First-principles data

- Na2ZnCoF7 (Ima2): PBE+U unit-cell edge length a 10.47 Å, lattice parameter b 7.521 Å, lattice constant c 7.315 Å
- Ag3Cu3Sn2 (P-6m2): r²SCAN unit-cell edge length a 5.843 Å, lattice constant c 4.490 Å, crystal density 9.404 g cm⁻³, ⟨dNN⟩ 2.791 Å
- Ga4 S2 Se1 Te1 (P3m1): rVV10 unit-cell edge length a 3.841 Å, lattice constant c 15.91 Å, crystal density 4.489 g cm⁻³, ⟨dNN⟩ 2.479 Å
- Ba3 Mo4 O16 Sr1 (P1), +0.75% (010) biaxial strain: r²SCAN unit-cell edge length a 5.606 Å, lattice parameter b 7.392 Å, lattice constant c 10.89 Å, crystal density 4.820 g cm⁻³, ⟨dNN⟩ 1.926 Å, smallest first-neighbour distance of strontium 2.642 Å